formula; symmetry; case; theory; remark; result
monoclinic hafnia; P2_1/c, No. 14; Ti_Hf-Ca_Hf associate, charge -2, atom: Ca with 7 O at 2.20 to 2.42 Å, part of the defect; HSE06 ΔSCF on r2SCAN geometries; such values missed their lab check, which had only other elements; ΔEB(Ca 2p) relative to Ca_Hf (q = -2) 0.26 eV
baddeleyite (zirconium dioxide); -; Ca_Zr-C_O associate, charge -2, on the O site with 3 Zr at 2.05 to 2.16 Å, atom: Ca with 6 O at 2.20 to 2.38 Å, part of the defect; r2SCAN ΔSCF; such values missed their lab check, which had only other elements; "ΔEB(Ca 2p) relative to Ca_Zr (q = -2) 0.28 eV; initial-state Ca 2p binding-energy shift with respect to the Ca_Zr defect with charge -2 0.38 eV; final-state component of the Ca 2p CLS (vs. Ca_Zr with q = -2) -0.10 eV"